Simulation summary

DFT (PBEsol) gives Ni₉PtFe₂ in Cmmm (+1.5% axial strain in the [001] direction) an average volume per atom of 11.0 Å3/atom.

hybrid DFT (HSE06) gives AlGa₅P₂Sb₄ in C2 (-2.4% biaxial (001) strain at constant perpendicular cell length) a computed band gap of 1.35 eV.

vdW-DF2 predicts that CdAgNaSeS in P3m1 (uniaxial ε_[1-100] = +3%, ε_⊥ = 0) has a total energy per atom referenced to zero strain of 1.608 meV per atom and a uniaxial stress (+ tensile, − compressive) of 1.443 GPa.

hybrid DFT (HSE06) gives SnIr in P2₁/c a ΔE_f of -0.20 eV/atom.

hybrid DFT (HSE06) predicts that RbFeSe2 in C2/c has a largest local magnetic moment (spin contribution) of 3.537 μ_B. As measured, RbFeSe2 (C2/c) has an ordered moment of 2.66 μB (for Fe, moment perpendicular to chain).

hybrid DFT (HSE06) predicts that Ba5As2OSe in P4/mmm has a computed minimum direct energy gap of 1.256 eV, a Hill-averaged shear modulus G_H of 23.14 GPa, a Hill-averaged Young's modulus of 57.99 GPa, an elastic modulus C11 of 79.89 GPa, an elastic modulus C12 of 17.83 GPa and an elastic modulus C13 of 20.87 GPa.

DFT (LDA) gives CV2 in P-3m1 (-1% biaxial strain in the (11-20) plane) a density of states N(E) averaged over approximately E_F ± 0.2 eV of 0.573 states/eV per atom, an avg. Fermi velocity v_F of 2.150 10⁵ m/s, a total energy per atom referenced to zero strain of 3.493 meV per atom and a half-trace of the in-plane stress tensor (compression negative) of -5.402 GPa.

r2SCAN+D3(BJ) gives C₁₇H₁₅NO₄ in P1 ((001) biaxial strain, ε = -1%) (remark: doubtful) a harmonic average of the effective mass of holes over crystal directions of 5.382 m_e.

DFT (r2SCAN) gives Ag₂SrC₂O₆ in P-3 (remark: doubtful: it includes the strain energy of another functional's geometry) a ΔE_f of -1.52 eV/atom.

HSE06+D3 gives C8H6Te2 in P21/c (at 2 GPa) a lattice constant a of 9.420 Å, a lattice parameter b of 5.637 Å, a length of lattice vector c of 7.791 Å, a density of 3.068 g cm⁻³, an average nearest-neighbour interatomic distance of 1.238 Å and a minimum first-shell coordination distance d_min of H of 1.078 Å.

DFT (r2SCAN) gives SnNiCa in P4/nmm (+1% axial strain in the [001] direction) a mean ε_trans of -0.215 %.

LAK predicts that Al2CS in R-3m (remark: doubtful: it includes the strain energy of another functional's geometry) has a ΔE_f of -0.43 eV/atom.